Simulation summary

- amorphous HfO2 with 6.7 OH per nm², tetrakis(dimethylamido)molybdenum adsorbed, 1.19 nm² cell, gas at 10 Pa: transition-state theory on optB88-vdW//r2SCAN+rVV10 (remark: not checked against measurements; a structure isn't fully relaxed; one patch of a glass that a learned potential made) base-10 logarithm of the equilibrium fractional coverage of the intact adsorbate at 250 °C, without reactions -7.2
- bare Ru(10-10) slab, reaction Hf(NMe2)4 → Hf(NMe2)3* + NMe2* (Hf(NMe2)4 = tetrakis(dimethylamido)hafnium) at a full inhibitor layer of aniline (bound by aniline → C6H6N* + ½ H2; 3.3 per nm²), slab cell with a surface area of 0.92 nm²: rev-vdW-DF2//r2SCAN+rVV10 (remark: not checked against measurements; its electronic state is in doubt; r2SCAN+rVV10's magnetism here may be an artefact; the inhibitors move aside, over an unknown barrier) transition-state level, with the zero of energy at the separated reactants 2.08 eV, shift of the transition-state energy by the inhibitor, inhibited less uninhibited surface, each at its best site 5.58 eV, ΔE, separated reactants → adsorbed products 1.45 eV
- low-cristobalite SiO2(101) carrying 4.9 single (non-geminal) silanols per nm², tricarbonyl(trimethylenemethane)ruthenium adsorbed on a full inhibitor layer of (dimethylamino)trimethylsilane (bound by SiMe3(NMe2) + H* → SiC3H9* + C2H7N; 2.5 per nm²), 10 Pa gas pressure, 1.63 nm² cell: transition-state theory on HSE06-D3(BJ)//r2SCAN+rVV10 (remark: not checked against measurements; with estimated vibrations) base-10 logarithm of the equilibrium fractional coverage of the intact adsorbate at 250 °C, without reactions -9.5
- clean (100)-oriented TiN surface, reaction [C4H9S]* + TiI4 → I* + [C4H9S]TiI3* at a full inhibitor layer of butanethiol (bound by BuSH → C4H9S* + ½ H2; 5.6 per nm²), less one molecule per cell,, 10 Pa gas pressure, 1.78 nm² cell: transition-state theory on rev-vdW-DF2//r2SCAN+rVV10 (remark: not checked against measurements; from a constrained structure, not a true saddle; in the adsorbed product the ligand only bridges to the surface; other bonds change too; the product can fall back, so it assumes a further step that takes 1 s; the reference layer relaxed to a lower form; the top is only an upper limit; the top may be a constrained point on the way into the layer; the top of the way in, as none of the reaction's own was located; with estimated vibrations) log10 of the site-normalised net rate (s⁻¹) at 250 °C, parallel reactions not considered -25.2, log10 of the site-normalised net rate (s⁻¹) at 400 °C, parallel reactions not considered -22.7, log10 of the site-normalised net rate (s⁻¹) at 550 °C, parallel reactions not considered -21.0